Computed values

LDA predicts that a (100)-oriented surface of ordered In$_{0.75}$Ga$_{0.25}$Te [No. 121] (slab thickness = 8.3 Å) has an electron affinity of 4.7 eV. HSE06 gives a (11-20)-oriented surface of B$_{2}$NP [No. 160] (slab thickness = 5.8 Å) a calculated band gap of 2.1 eV. PBE gives a neutral S vacancy (site 3 of 3) in Hg6S3Se2Te [P3m1] (36-atom cell, from the pure elements) a defect formation energy of 1.1 eV. PBEsol gives Si2P2S [Cmc21] a transverse speed of sound in a polycrystal of 3.864 km/s and an elastic Debye temperature of 468.8 K. LDA gives a Ga atom occupying an In lattice site (GaIn) in LiInOTe [No. 25] (sublattice concentration 1/8) a lattice constant a of 3.671 Å, a lattice constant b of 4.034 Å, a lattice constant c of 5.335 Å, a mean distance from the doped site to its 2 nearest neighbours of 1.874 Å and a change in volume per atom of -1.363 %. PET-MAD-S 1.6 (machine-learned potential) predicts that a (001)-oriented surface of diamond-cubic Ge (21.3 Å layer with hydrogen surface passivation) has a surface energy relative to the bulk and H2 molecules of 0.724 J/m². PBEsol+D3 predicts that the neutral Sb self-interstitial ($\mathrm{Sb_{i}}$) in PbSb2O6-type SrSb$_{2}$O$_{6}$ (supercell size: 27 atoms, reference: pure elements) has a defect formation energy of 3.1 eV. PBEsol predicts that Cu2NI [C2] has a volume of 19 Å³/atom. LDA predicts that a Pb atom occupying an In lattice site (PbIn) in InGa$_{2}$AlO$_{6}$ [No. 146] (sublattice concentration 1/4) has a calculated widest gap near the Fermi level of 1.634 eV and a calculated gap between filled and empty levels of 0.000 eV. PET-OMAD-S (machine-learned potential) gives InAl$_{2}$As$_{2}$Sb [No. 44] a volume of 26 Å³/atom. PET-OMAD-S+D3(BJ) (machine-learned potential) gives TeSe$_{11}$ [No. 5] (remark: doubtful: it relaxed to a cell whose proportions differ from the given one's by over 8%) a shear modulus (Hill average) of 32.07 GPa, a Young's modulus (Hill average) of 78.33 GPa, a highest zone-centre vibration of the computed cell of 227.2 cm⁻¹, an energy of mixing from Te and Se in the P3121 structure of 3.816 meV/atom and a Poisson's ratio (Hill average) of 0.221. GFN1-xTB (tight binding) gives ordered Ge$_{0.75}$Si$_{0.25}$ [No. 164] a calculated gap between filled and empty levels of 0.000 eV.